DFT results

chlorine incorporated in place of oxygen in an amorphous InGaZnO4 network quenched at 270 kelvin per picosecond (at an O site with original Zn–O bonds of 1.87 and 1.98 Å and In–O bonds of 2.08 and 2.22 Å, EF at the CBM, referenced to ½Cl2 and ½O2) was studied in HSE06 (relaxed in HSE06) (remark: a learned potential made the glass; not checked against measurements; one site in one model; includes a lasting rearrangement of the glass), where its E_form, charge state +1 equals 1.69 eV and its E_form, charge state -1 equals 2.18 eV. Within r²SCAN+rVV10//rev-vdW-DF2, SiI(ads) on Si-precovered Mo(110) with an Si areal density of 16.9 × 10^14 cm⁻² (cell cross-section 1.12 nm^2) (remark: the same calculation in rev-vdW-DF2 missed its lab check on clean surfaces; the surface itself rearranges) is found to have a formation energy (gas-phase references: SiH4, HI, H2) of -1.07 eV and an adsorption energy difference from the bare surface (positive if weaker) of 1.61 eV. CF3C(O)2CHC(CF3)O adsorbed on Ru(0001) was studied in RPBE//rev-vdW-DF2 (remark: the same calculation in rev-vdW-DF2 missed its lab check), where its reaction energy of formation from gaseous H2O, CH4, HF and H2 equals 12.11 eV. RhO(CH2CHCH2) adsorbed on Rh(111) was studied in r²SCAN+rVV10//rev-vdW-DF2 (remark: the same calculation in rev-vdW-DF2 missed its lab check; the slab's lower magnetic state isn't used), where its formation energy taking Rh(s), CH4(g), H2O(g) and H2(g) as the reference states equals 3.50 eV.